the reaction HCOOH* → CHOH* + O* on Ir(111) precovered with 3.9 CO per nm², 1.03 nm² cell by rev-vdW-DF2 (remark: not checked against measurements) → reaction energy (each species adsorbed separately) 0.32 eV
dissociation of adsorbed CH$_{2}$C(OH)CHCO into adsorbed CH$_{2}$C(O)CHCO and H on Rh(100) by optB88-vdW//rev-vdW-DF2 (remark: not checked against measurements) → reaction energy (each species adsorbed separately) -0.58 eV